Calculated properties

| Compound | Space group | observed | Functional | Theoretical energy gap [eV] |
|---|---|---|---|---|
| MgB2 (magnesium diboride) | I41/amd | MgB2 (phase not stated): band gap 0 eV (a metal, no gap) | DFT-r2SCAN | 0.0 |